Computed values

r2SCAN+rVV10 predicts that Mo(110) on LiF(110) (rock salt structure) has an interlayer distance at the interface of 2.39 angstrom.
r2SCAN gives Co-doped Cu at 750 K a Gibbs energy of GB segregation of -0.084 eV, a strongest segregation energy of -0.074 eV and a solute misfit volume of 0.419 Å^3.
r2SCAN predicts that hexagonal HfZr (P-6m2) has a shear modulus of 53 GPa and a Young modulus of 135 GPa.
r2SCAN+rVV10 predicts that Immm Na2PtO2(011) on P63/mmc MoTe2(0001) has an ideal work of separation of 0.430 J/m^2, a minimum distance across the interface d_min of 3.24 angstrom and an interface dipole Δ of -1.89 eV.
r2SCAN with HSE06 band edges predicts that Ir3Nb on amorphous ZrO2 (remark: a learned potential made the glass; doubtful) has a Schottky barrier Φ_p of 3.40 eV.
r2SCAN+rVV10 with HSE06 band edges predicts that the Ag(110)/BiFeO3(11-20) interface (remark: this method failed a lab check: a barrier's change between two metals on one substrate) has a Schottky barrier Φ_n of 0.992 eV and a Schottky barrier Φ_p of 2.39 eV.
r2SCAN+rVV10 gives NdGaO3(100)/Si(110) an ideal work of separation of 2.09 J/m^2, a minimum distance across the interface d_min of 1.76 angstrom and an interface dipole Δ of -2.01 eV.
r2SCAN+rVV10 predicts that two-layer TiCl3 (bulk space group 151) (remark: this method failed a lab check: normal stiffness) has a normal traction–separation stiffness of 46.6 GPa/nm.